Within DFT-r2SCAN, a Ga vacancy with 2 added H near the amorphous Al₂O₃/amorphous InGaZnO₄ interface (2.2 Å from interface 1 on the amorphous InGaZnO₄ side) (remark: one site in one model; includes a wider rearrangement of the stack; the passivant doesn't stay bonded at the defect; an unsure charge correction; not checked against measurements) is found to have a binding energy of 2 H atoms relative to separate interstitials 4.7 Å into amorphous InGaZnO₄ (positive if bound), Fermi level at the amorphous InGaZnO₄ valence-band edge of -0.65 eV.